We ran DFT (r2SCAN) on cubic radium niobium oxide (RaNbO3) (space group Pm-3m, no. 221) and found that its lowest plasma energy E_p over electric-field directions is 4.55 eV, its principal plasma energy ratio ħω_p,mid/ħω_p,max is 1, its flat-surface solar absorptance is 40 %, its T_vis (daylight, 10 nm thick film) is 98 %, its −Re(ε)/Im(ε) at a wavelength of 633 nm is 2.55 and its reflectivity at 633 nm is 69 %.
When monoclinic Sc5Se4S2 (space group C2/m, no. 12) is calculated with DFT (r2SCAN), the lowest plasma energy E_p over electric-field directions is 3.36 eV, the principal plasma energy ratio ħω_p,mid/ħω_p,max is 0.77, the flat-surface solar absorptance is 59 %, the T_vis (daylight, 10 nm thick film) is 84 %, the −Re(ε)/Im(ε) at a wavelength of 633 nm is 0.00 and the reflectivity at 633 nm is 13 %.